Calculated properties

Within transition-state theory with Eckart tunneling on ωB97M-V//ωB97X-D3(BJ), the abstraction Zn(C2H5)2(g) + CH3(g) → Zn(C2H4)(C2H5)(g) + CH4(g) is found to have a log10 of the high-pressure-limit rate constant (cm³ molecule⁻¹ s⁻¹) at 100 °C of -18.1, a log10 of the high-pressure-limit rate constant (cm³ molecule⁻¹ s⁻¹) at 200 °C of -17.1, a log10 of the high-pressure-limit rate constant (cm³ molecule⁻¹ s⁻¹) at 300 °C of -16.4 and a log10 of the high-pressure-limit rate constant (cm³ molecule⁻¹ s⁻¹) at 400 °C of -15.8.
Within transition-state theory with Eckart tunneling on PBE0-D3(BJ)//ωB97X-D3(BJ), the gas-phase ligand exchange Rh(EtCp)(CO)2 + AlCl3 → RhCl(CO)2 + Al(EtCp)Cl2 (remark: not checked against measurements; in ωB97M-V at 300 °C it's limited by the products' separation, so only an upper bound) is found to have a log10 of the high-pressure-limit rate constant (cm³ molecule⁻¹ s⁻¹) at 100 °C of -28.1, a log10 of the high-pressure-limit rate constant (cm³ molecule⁻¹ s⁻¹) at 200 °C of -23.9, a log10 of the high-pressure-limit rate constant (cm³ molecule⁻¹ s⁻¹) at 300 °C of -21.2 and a log10 of the high-pressure-limit rate constant (cm³ molecule⁻¹ s⁻¹) at 400 °C of -19.3.